DFT-r2SCAN run on Ir2PtPd2Ni3Si4 (Pm) (remark: doubtful: it includes the strain energy of another functional's geometry) finished: ΔE_mix vs. Pm Pt3Pd2Ni3Si4 and Pm Ir3Pd2Ni3Si4 = -9.959 meV/atom